SrCa2MgAu4 in #166 / r2SCAN meta-GGA / lattice parameter along the a axis 5.029 Å / c-axis length 25.88 Å / density 8.612 g cm⁻³ / avg. NN distance r_NN 2.928 Å / shortest interatomic contact 2.773 Å
LaPd5P in #123, substitutional barium on the lanthanum site, 1 out of 4 / r2SCAN meta-GGA / lattice parameter along the a axis 4.088 Å / c-axis length 7.251 Å / ⟨d⟩ from the doped site to its 12 NNs 3.041 Å / volumetric strain based on volume per atom 0.993 %
zinc tungstate (ZnWO4) in #14 / HSE06 hybrid DFT / lattice parameter along the a axis 5.566 Å / b 4.697 Å / c-axis length 5.546 Å / density 7.768 g cm⁻³ / avg. NN distance r_NN 1.903 Å / conventional-cell β 112.6 deg [expt.: ZnWO4 (sanmartinite (wolframite type), P2/c): density 7.872 g/cm³ (298 K, X-ray density, X-ray diffraction)]
Zr5Si3N in P63/mcm / r2SCAN meta-GGA / lattice parameter along the a axis 7.924 Å / c-axis length 5.608 Å
YAu5 in #216 / r2SCAN meta-GGA / lattice parameter along the a axis 7.758 Å
Sn5Ge8C in #8, substitutional silicon on the tin site (site 5 of 5), 1 out of 15 / r2SCAN meta-GGA / lattice parameter along the a axis 7.144 Å / b 4.125 Å / c-axis length 23.75 Å / ⟨d⟩ from the doped site to its 4 NNs 2.409 Å / volumetric strain based on volume per atom -1.585 %
PbZnTe2 in #160 / HSE06+D3 / lattice parameter along the a axis 4.346 Å / c-axis length 25.82 Å / density 6.225 g cm⁻³ / avg. NN distance r_NN 2.771 Å / mean interlayer distance 8.606 Å
2H-copper aluminum oxide in #194, substitutional rhodium on the copper site, dopant: Rh, 12.5% / r2SCAN meta-GGA / lattice parameter along the a axis 2.835 Å / c-axis length 11.40 Å / ⟨d⟩ from the doped site to its 2 NNs 2.003 Å / volumetric strain based on volume per atom 0.255 %
galena (lead sulfide) in #225, substitutional calcium on the lead site, 1 out of 27 / r2SCAN meta-GGA / lattice parameter along the a axis 5.966 Å / ⟨d⟩ from the doped site to its 6 NNs 2.892 Å / volumetric strain based on volume per atom -0.390 %
TaVO5 in #129 / GGA-PBEsol / lattice parameter along the a axis 6.814 Å / c-axis length 3.967 Å
PbSn3Te4 in #65 / GGA-PBEsol / lattice parameter along the a axis 8.960 Å / b 12.66 Å / c-axis length 4.469 Å / density 7.035 g cm⁻³ / avg. NN distance r_NN 3.147 Å / average distance from Te to its 6 nearest neighbors 3.164 Å
InSiTe3 in #162, substitutional gold on the indium site, 1 out of 6 / r2SCAN+rVV10 / lattice parameter along the a axis 7.063 Å / c-axis length 7.203 Å / ⟨d⟩ from the doped site to its 6 NNs 2.937 Å / volumetric strain based on volume per atom -1.551 %